DFT results

Calculations on an O atom (bonded to 1 In, 1 Ga and 1 Zn at 1.80 to 2.21 Å) in amorphous InGaZnO4 (a-InGaZnO4) (quenched structure 3, no defects) with r²SCAN with semicore states (remark: such values missed their lab check; a learned potential made the glass) yield a nuclear quadrupole coupling constant C_Q of ¹⁷O of -5.58 MHz.
With LAK on r²SCAN geometries, we obtain for an O atom (bonded to 2 In and 1 Zn at 1.90 to 2.16 Å) in amorphous indium gallium zinc oxide with an atomic ratio of In:Ga:Zn = 5:1:6 (quenched structure 3, no defects) (remark: such values missed their lab check; a learned potential made the glass) a nuclear quadrupole coupling constant C_Q of ¹⁷O of 4.15 MHz.
With LAK on r²SCAN geometries, we obtain for an O atom (bonded to 3 In at 2.08 to 2.14 Å) in amorphous indium gallium zinc oxide with an atomic ratio of In:Ga:Zn = 2:2:1 (quenched structure 5, no defects) (remark: such values missed their lab check; a learned potential made the glass) a nuclear quadrupole coupling constant C_Q of ¹⁷O of 5.67 MHz.
Calculations on an O atom (bonded to 3 In at 2.05 to 2.09 Å) in amorphous indium gallium zinc oxide with an atomic ratio of In:Ga:Zn = 2:1:1 (quenched structure 3, no defects) with r²SCAN with semicore states (remark: such values missed their lab check; a learned potential made the glass) yield a nuclear quadrupole coupling constant C_Q of ¹⁷O of 4.74 MHz.
Calculations on an O atom (bonded to 4 In; 3.34 Å from the defect) at interstitial H (charge +1; as a hydroxyl; nearest metals Zn at 2.5 Å, In at 2.6 Å, Ga at 2.6 Å, In at 2.7 Å and In at 3.0 Å) in amorphous indium gallium zinc oxide with an atomic ratio of In:Ga:Zn = 4:1:1 with HSE06 on r²SCAN geometries (remark: such values missed their lab check; a learned potential made the glass) yield a nuclear quadrupole coupling constant C_Q of ¹⁷O of -2.76 MHz.
Calculations on an O atom (bonded to 2 In and 1 Ga; 2.79 Å from the defect) at an O vacancy (charge 0; the missing O was bonded to 1 In and 3 Zn; nearest metals Zn at 1.5 Å, Zn at 1.6 Å, In at 2.0 Å, Zn at 3.1 Å and Ga at 3.6 Å) in amorphous indium gallium zinc oxide with an atomic ratio of In:Ga:Zn = 2:1:2 with r²SCAN (remark: such values missed their lab check; a learned potential made the glass) yield a nuclear quadrupole coupling constant C_Q of ¹⁷O of 5.56 MHz and an EFG tensor asymmetry of 0.55.
Calculations on an O atom (bonded to 3 In and 1 Zn; 3.55 Å from the defect) at an O vacancy holding two H (charge +2; as one H on metal and a hydroxyl; the missing O was bonded to 2 In, 1 Ga and 1 Zn; nearest metals In at 2.1 Å, Zn at 2.2 Å, In at 2.2 Å, Ga at 2.4 Å and Ga at 3.7 Å) in amorphous indium gallium zinc oxide with an atomic ratio of In:Ga:Zn = 10:1:1 with r²SCAN (remark: such values missed their lab check; a learned potential made the glass) yield a nuclear quadrupole coupling constant C_Q of ¹⁷O of 2.72 MHz and an EFG tensor asymmetry of 0.65.
With LAK on r²SCAN geometries, we obtain for an O atom (bonded to 1 Ga and 2 Zn; to 1 Ga and 3 Zn without the defect; 2.62 Å from the defect) at an O vacancy (charge 0; the missing O was bonded to 1 Ga and 3 Zn; nearest metals Zn at 2.1 Å, Zn at 2.1 Å, Zn at 2.5 Å, Ga at 2.6 Å and Ga at 3.1 Å) in amorphous In-Ga-Zn oxide (In:Ga:Zn = 1:3:6) (remark: such values missed their lab check; a learned potential made the glass) a nuclear quadrupole coupling constant C_Q of ¹⁷O of 2.61 MHz.
With HSE06 on r²SCAN geometries, we obtain for an O atom (bonded to 2 In and 2 Zn; 2.70 Å from the defect) at an O vacancy holding one H (charge +1; as H on metal; the missing O was bonded to 4 In; nearest metals In at 1.9 Å, In at 2.2 Å, In at 2.5 Å, Zn at 2.9 Å and In at 2.9 Å) in amorphous In-Zn-O with In:Zn = 1:2 (remark: such values missed their lab check; a learned potential made the glass) a nuclear quadrupole coupling constant C_Q of ¹⁷O of -1.22 MHz.
Calculations on an O atom (bonded to 3 In and 1 Zn; 2.70 Å from the defect) at interstitial H (charge -1; as H on metal; nearest metals Zn at 1.8 Å, In at 1.8 Å, Ga at 2.3 Å, Zn at 2.6 Å and In at 3.5 Å) in amorphous In-Ga-Zn oxide (In:Ga:Zn = 3:1:2) with r²SCAN (remark: such values missed their lab check; a learned potential made the glass; usually not the lowest form at this charge) yield a nuclear quadrupole coupling constant C_Q of ¹⁷O of -1.94 MHz and an EFG tensor asymmetry of 0.28.